Within hybrid DFT (HSE06), Ag3PSe4 in P-43m, no. 215 is found to have an atomic volume of 25.7 Å³ per atom. MoTiSiGe3 in C2, no. 5 was studied in optB88-vdW, where its electronic density of states near the Fermi level (within about 0.2 eV) equals 0.469 states/eV per atom. WAu5 in Cmmm, no. 65 was studied in PBEsol+SOC, where its electronic density of states near the Fermi level (within about 0.2 eV) equals 0.848 states/eV per atom. PbGe3Si in Imm2, no. 44 was studied in PET-MAD-S 1.6 (machine-learned potential), where its min. optical phonon freq. at Γ (imag. as negative) equals 33.13 cm^-1.